Q: What does GGA-PBE give for LaCu2In (Fm-3m)?
A: The formation energy is -0.3 eV per atom.

Q: What does r2SCAN meta-GGA give for MnRuAs (P4/nmm)?
A: The formation energy is -0.4 eV per atom.

Task: estimate the r2SCAN meta-GGA result for Mn2S6O21 (R3).
Answer: volume 15 Å³ per atom

Q: What does GGA-PBEsol give for V5C4 (I4/m)?
A: The density is 5.83 g/cm³ and the states at Fermi level is 0.64 per eV per atom.

Q: What does r2SCANh give for LaYI3Cl3 (P-6)?
A: The calculated band gap is 3.6 eV.

Task: estimate the r2SCAN meta-GGA result for Mn3Ni5As4 (Pm).
Answer: volume 13 Å³ per atom

Task: estimate the r2SCAN meta-GGA result for Ra6Sb2Se3 (C2/m).
Answer: formation energy -1.7 eV per atom

Task: estimate the r2SCAN meta-GGA result for KAu2 (Fd-3m) (no spin).
Answer: formation energy -0.3 eV per atom

Q: What does GGA-PBE give for Zr2AgCd (Fm-3m)?
A: The magnetic moment is 0.1 μB per atom.

Task: estimate the the RPA on formation and cohesion (on PBEsol's orbitals) result for Sc2TiIr5B2 (P4/mbm) (remark: from hcp Ti).
Answer: formation energy by the RPA -0.92 eV per atom

Q: What does r2SCAN+U+rVV10 give for LiVI3 (R3c)?
A: The density is 4.91 g/cm³ and the energy above competing phases is 58 meV/atom.

Task: estimate the r2SCAN+rVV10 result for La2Mn2O3Se2 (I4/mmm).
Answer: magnetic moment 0.0 μB per atom